Simulation summary

| formula | space group | case | method | result |
|---|---|---|---|---|
| Heusler GaMnCo₂ | #225 | Mn-site Cu (CuMn), 1 in 8 | DFT (PBEsol) | density of states N(E) averaged over approximately EF ± 0.4 eV 0.757 states/eV per atom; degree of spin polarisation around EF 32.66 %; net magnetic moment of the simulation cell (spin only) 31.16 μB; largest atomic spin magnetic moment 2.641 μB |
| ZrHf₄C₂N₃ | #107 | neutral N vacancy (VN) (site 3 of 3), 50-atom cell, from the pure elements | DFT (PBEsol) | defect formation enthalpy ΔHf 3.46 eV |